First-principles data

- an O vacancy near the interface of SiO2 on Si(111), 5.6 Å into the amorphous SiO2 from interface 2, at a site bonded to 2 Si: HSE (remark: one site in one model; shallow levels aren't counted) stable charge across the gap of Si 0.00 e
- a Si dangling bond (backed by two Si and one O) with P in place of the Si near the interface of HfO2 on Si(001), 0.6 Å into the Si from interface 2, the lower (001) face of Si against HfO2: HISS (remark: one site in one model; shallow levels aren't counted) stable charge across the gap of Si 0.00 e
- an N dangling bond (backed by two Si) with O in place of the N near the interface of Si4O5N2 on Si(001), 4.5 Å into the amorphous Si4O5N2 from interface 2: HSE (remark: one site in one model; shallow levels aren't counted) stable charge across the gap of Si 0.00 e
- O vacancy with added F near the interface of La-doped HfO2/SiO2 on Si(001), 0.2 Å into the amorphous HfO2 from interface 2, the first interface of SiO2 with HfO2: r²SCAN (remark: one site in one model; shallow levels aren't counted) stable charge across the gap of Si 1 e
- V_O defect in the interface region of Al₂O₃ on Si(001), 0.2 Å into the amorphous Al2O3 from interface 1, the upper (001) face of Si against Al2O3: HSE (remark: one site in one model; shallow levels aren't counted) stable charge across the gap of Si 0.00 e
- O vacancy near the interface of Hf₀.₅Zr₀.₅O₂ on SiO₂ on Si(001), 1.7 Å into the amorphous SiO2 from interface 3, the second interface of SiO2 with Hf0.5Zr0.5O2, at a site bonded to 2 Si: TASK (remark: one site in one model; shallow levels aren't counted) stable charge across the gap of Si 0.00 e
- N vacancy complexed with added hydrogen near the interface of a Si₃N₄ film with its Si(001) substrate, at a depth of 0.1 Å in the Si from interface 1: r²SCAN (remark: one site in one model; shallow levels aren't counted; includes a wider rearrangement of the stack) stable charge across the gap of Si 0.00 e
- interstitial O near the interfaces of ZrO₂ over SiO₂ on Si(001), 3.2 Å into the amorphous ZrO2 from interface 3, the second interface of SiO2 with ZrO2, bonded to 3 Zr at charge -2: HISS (remark: one site in one model; shallow levels aren't counted) stable charge across the gap of Si -2 e
- V_O defect in the interface region of Si₂N₂O on Si(001), 0.5 Å deep in the a-Si₂N₂O layer measured from interface 2, bonded to 2 Si: HISS (remark: one site in one model; shallow levels aren't counted) stable charge across the gap of Si 0.00 e